Simulation summary

Compound, Space group, System, Theory, Result
As2 Cu2 O7, C2/m, (110)-oriented surface, r²SCAN, r2SCAN molecular adsorption energy of H₂ -0.15 eV
Ga2 O6 Sr3, I4/mmm, -, HSE06, computed E_g^dir 3.55 eV; computed band gap in the presence of spin-orbit coupling 2.84 eV